First-principles data

crystal  space group  theory  result
Sr$_{2}$CaRuSe$_{6}$  No. 87  DFT (r2SCAN)  density 5.046 g/cm³; mean nearest-neighbour (NN) spacing 2.686 Å; a 6.701 Å; cell length c 11.59 Å; mean distance between the Se site and its first-shell neighbors 2.549 Å
ordered Cd$_{0.25}$Hg$_{0.5}$Zn$_{0.25}$Te$_{0.25}$S$_{0.75}$  No. 8  DFT (r2SCAN)  density 6.329 g/cm³; mean nearest-neighbour (NN) spacing 2.492 Å; a 14.17 Å; unit-cell parameter b 4.177 Å; cell length c 7.226 Å; cell angle beta (conventional cell) 99.96 °